{"formula": "fluorite-type CoSi2", "sg": "No. 225", "case": "niobium–vacancy pair moving on the cobalt sublattice, path: the lowest for long-range travel", "xc": "PBEsol", "remark": "a rival form or path lies close; not checked against measurements", "migration barrier at a hydrostatic volumetric strain of -1.5% [eV]": 2.635, "migration barrier at a hydrostatic volumetric strain of +1.5% [eV]": 2.445, "migration energy at -2% biaxial strain in the (001) plane for the most favorable orientation [eV]": 2.385, "migration energy at +2% biaxial strain in the (001) plane for the most favorable orientation [eV]": 2.346, "minimum hopping barrier among orientations at ε = -1% under uniaxial stress σ ∥ [100] [eV]": 2.506, "minimum hopping barrier among orientations at ε = +1% under uniaxial stress σ ∥ [100] [eV]": 2.442}
{"formula": "4H-CSi", "sg": "No. 186", "case": "chromium hopping between interstitial positions, path: the lowest for long-range travel within one plane, charge 0", "xc": "r²SCAN", "remark": "a change of spin could lower the barrier; a rival form or path lies close; the supercell may bias an open shell's anisotropy; a doubtful electronic state; not checked against measurements", "migration barrier at a hydrostatic volumetric strain of -1.5% [eV]": 3.365, "migration barrier at a hydrostatic volumetric strain of +1.5% [eV]": 2.949, "minimum hopping barrier among orientations at ε = -1% under uniaxial stress σ ∥ [100] [eV]": 3.099, "minimum hopping barrier among orientations at ε = +1% under uniaxial stress σ ∥ [100] [eV]": 3.138}
{"formula": "A-type La2O3", "case": "nitrogen hopping between interstitial positions, path: the lowest for long-range travel within one plane, charge +3", "xc": "r²SCAN", "remark": "not checked against measurements", "migration barrier at a hydrostatic volumetric strain of -1.5% [eV]": 0.566, "migration barrier at a hydrostatic volumetric strain of +1.5% [eV]": 0.539, "diffusion barrier at -2% equibiaxial strain in the (001) plane [eV]": 0.474, "diffusion barrier at +2% equibiaxial strain in the (001) plane [eV]": 0.567, "minimum hopping barrier among orientations at ε = -1% under uniaxial stress σ ∥ [100] [eV]": 0.600, "minimum hopping barrier among orientations at ε = +1% under uniaxial stress σ ∥ [100] [eV]": 0.583}
{"formula": "C", "sg": "Fd-3m", "case": "Br migration by the interstitial mechanism, path: the lowest for long-range travel, charge -1", "xc": "r²SCAN", "remark": "depends on the cell's size; a rival form or path lies close; this method missed its lab check", "migration barrier at a hydrostatic volumetric strain of -1.5% [eV]": 5.871, "migration barrier at a hydrostatic volumetric strain of +1.5% [eV]": 6.002, "migration energy at -2% biaxial strain in the (001) plane for the most favorable orientation [eV]": 5.064, "migration energy at +2% biaxial strain in the (001) plane for the most favorable orientation [eV]": 5.855, "minimum hopping barrier among orientations at ε = -1% under uniaxial stress σ ∥ [110] [eV]": 5.669, "minimum hopping barrier among orientations at ε = +1% under uniaxial stress σ ∥ [110] [eV]": 6.070}